Computed values

1. silica [P6322, No. 182], (21-30) surface plane, outermost layer O, subsurface Si2O, O and O, from the bulk band edges: DFT (r2SCAN) electron affinity 3.62 eV [lab value: SiO2 (phase not stated): electron affinity = 0.9 eV]
2. Ag3MgF6 [P21/c, No. 14], (0 0 1) surface plane, outermost layer F, subsurface Ag, from the bulk band edges: hybrid DFT (HSE06) electron affinity 6.30 eV
3. NdOCl [P4/nmm], (103) surface, ending in Cl over NdO, from the bulk band edges: hybrid DFT (HSE06) (remark: 4f levels left out) electron affinity 1.15 eV
4. Ca2ZnSi2O7 [P-421m, No. 113], (1 0 0) surface plane, outermost layer O, subsurface Ca, from the bulk band edges: DFT (r2SCAN) electron affinity 2.70 eV
5. BaCaFeF7 [P2/c, No. 13], (1 1 1) surface plane, outermost layer F, subsurface 3 F, from the bulk band edges: r²SCAN+U electron affinity 4.39 eV
6. In3AlAs4 [P-43m, No. 215], (2 1 0) surface plane, outermost layer As, subsurface 2 In, from the bulk band edges: hybrid DFT (HSE06) electron affinity 3.85 eV
7. magnesium nitride [Ia-3, No. 206], (1 1 0) surface plane, outermost layer Mg3N, subsurface 2 N, from the bulk band edges: hybrid DFT (HSE06) electron affinity 2.27 eV
8. CsFeCl4 [Pnma], (100) surface, ending in Cl over Cs, from the bulk band edges: hybrid DFT (HSE06) electron affinity 3.95 eV
9. Ca4GeSi [R-3m, No. 166], (01-15) surface plane, outermost layer Ca, subsurface Ge, from the bulk band edges: hybrid DFT (HSE06) electron affinity 2.71 eV
10. B-β cesium tin iodide, (1 1 0) surface plane, outermost layer a half-occupied layer of Sn2I2, subsurface I, from the bulk band edges: r²SCAN+rVV10 electron affinity 3.87 eV
11. tin tetraborate [Pmn21, No. 31], (1 0 0) surface plane, outermost layer a half-occupied layer of SnO, subsurface B, from the bulk band edges: hybrid DFT (HSE06) electron affinity 1.24 eV
12. half-Heusler ScNiSb, (1 1 1) surface plane, outermost layer Sb, subsurface Ni, from the bulk band edges: hybrid DFT (HSE06) electron affinity 4.54 eV